Simulation summary

| Compound | Symmetry | Case | Theory | Free-to-bound emission linewidth at room temperature (hole capture in charge state -1) [eV] |
|---|---|---|---|---|
| NdPS | No. 62 | As replacing S (As_S), site 4c at 0.48 0.25 0.69 | r2SCAN with HSE06 band edges | 0.25 |